Calculated properties

Task: estimate the HSE06 on r²SCAN+rVV10 geometries result for polar orthorhombic (Pca21) Hf0.5Zr0.5O2 with V on 6.25% of the cation sites and N on 3.12% of the anion sites (stress-free, one quasi-random Hf15Zr15V2O62N2 cell, uniform polarization reversal with the polar and spacer layers swapping roles) (remark: another path to the same state is lower).
Answer: computed band gap (at the transition state) 4.00 eV

Task: estimate the r²SCAN+rVV10 result for the non-polar Pbcn phase of HfO<sub>2</sub> with 6.25% of the cations replaced by Er and 1.56% of the O sites vacant for charge compensation (zero external stress, random alloy modelled by one Hf<sub>30</sub>Er<sub>2</sub>O<sub>63</sub> SQS) (remark: not checked against measurements; 4f levels left out).
Answer: computed band gap (counting any defect levels) 3.88 eV

Q: What does HSE06 on r²SCAN+rVV10 geometries give for wurtzite Al0.67Sc0.33N with B on 16.7% of the cation sites ((0001) film at +2% biaxial strain, one quasi-random Al24Sc16B8N48 cell, lowest unconstrained path found for polarization reversal in 48 formula units)?
A: The computed band gap (at the transition state) is 3.25 eV.

Task: estimate the HSE06 on r²SCAN+rVV10 geometries result for HfO<sub>2</sub>:Ce (Pca2₁, Ce on 3.12% of cation sites) (zero external stress, random alloy modelled by one Hf<sub>31</sub>CeO<sub>64</sub> SQS) (remark: not checked against measurements).
Answer: computed band gap (counting any defect levels) 4.07 eV

Q: What does HSE06 on r²SCAN+rVV10 geometries give for polar orthorhombic (Pca21) ZrO2 with Ca on 3.12% of the cation sites and compensating vacancies on 1.56% of the O sites ((111) film at -2% biaxial strain, one quasi-random Zr31CaO63 cell) (remark: not checked against measurements)?
A: The computed band gap (counting any defect levels) is 5.08 eV.

Q: What does HSE06 on r²SCAN+rVV10 geometries give for a van der Waals stack of 5 WSe<sub>2</sub> sheets in the order AbA, CaC, AcA, CbC, BcB (sites labeled bottom to top, uppercase for anions and lowercase for cations) (remark: not checked against measurements)?
A: The computed band gap is 1.62 eV.

Task: estimate the DFT (r2SCAN) result for halite-type Al<sub>0.75</sub>Sc<sub>0.25</sub>N with indium replacing 16.7% of the host cations (zero external stress, random alloy modelled by one Al<sub>28</sub>Sc<sub>12</sub>In<sub>8</sub>N<sub>48</sub> SQS) (remark: the same calculation in HSE06 missed its lab check).
Answer: computed band gap (counting any defect levels) 2.33 eV

Task: estimate the hybrid DFT (HSE06) result for P21/c-phase HfO<sub>2</sub> doped with silicon (3.12% of cations) and containing uncompensated oxygen vacancies (1.56% of oxygen sites) (zero external stress, random alloy modelled by one Hf<sub>31</sub>SiO<sub>63</sub> SQS) (remark: not checked against measurements).
Answer: computed band gap (counting any defect levels) 3.16 eV